benzene adsorbed on amorphous HfO2 with 6.7 OH per nm² (undissociated, 0.84 molecules/nm²) was studied in r2SCAN+rVV10 (remark: one small patch, and a learned potential made the glass), where its shortest nonbonded distance from adsorbate H to surface Hf equals 3.08 Å.